First-principles data

Within r2SCAN+rVV10, harmonic, caesium tin chloride (space group R3m, no. 160) is found to have a lowest optical phonon at Γ (negative if imaginary) by r2SCAN of 30 cm⁻¹, a highest phonon at Γ without the LO shift by r2SCAN of 116 cm⁻¹, a lowest phonon among the waves that double the cell (negative if imaginary) by r2SCAN of -40 cm⁻¹, a most imaginary phonon (negative, or 0 if there is none) by r2SCAN of -40 cm⁻¹ and a top of the phonon spectrum by r2SCAN of 267 cm⁻¹. Ta3Te4 (space group P6_3/m, no. 176) (element: Te) was studied in r2SCAN+rVV10, harmonic, where its lowest optical phonon at Γ (negative if imaginary) by r2SCAN equals 48 cm⁻¹, its highest phonon at Γ without the LO shift by r2SCAN equals 207 cm⁻¹, its lowest phonon among the waves that double the cell (negative if imaginary) by r2SCAN equals 24 cm⁻¹, its most imaginary phonon (negative, or 0 if there is none) by r2SCAN equals 0 cm⁻¹, its top of the phonon spectrum by r2SCAN equals 207 cm⁻¹ and its mean phonon frequency by r2SCAN equals 127 cm⁻¹. MgNiH3 (space group Pm-3m, no. 221) (at: R) was studied in r2SCAN, harmonic, where its lowest optical phonon at Γ (negative if imaginary) by r2SCAN equals 152 cm⁻¹, its highest phonon at Γ without the LO shift by r2SCAN equals 1435 cm⁻¹, its lowest phonon among the waves that double the cell (negative if imaginary) by r2SCAN equals -200 cm⁻¹, its most imaginary phonon (negative, or 0 if there is none) by r2SCAN equals -200 cm⁻¹, its top of the phonon spectrum by r2SCAN equals 1789 cm⁻¹ and its frequency of the octahedra's tilt (negative if imaginary) by r2SCAN equals -200 cm⁻¹. Within r2SCAN, harmonic, Cs2PoSeS (space group Imm2, no. 44) is found to have a lowest optical phonon at Γ (negative if imaginary) by r2SCAN of 34 cm⁻¹, a highest phonon at Γ without the LO shift by r2SCAN of 221 cm⁻¹, a lowest phonon among the waves that double the cell (negative if imaginary) by r2SCAN of 20 cm⁻¹, a most imaginary phonon (negative, or 0 if there is none) by r2SCAN of 0 cm⁻¹, a top of the phonon spectrum by r2SCAN of 242 cm⁻¹ and a mean phonon frequency by r2SCAN of 90 cm⁻¹.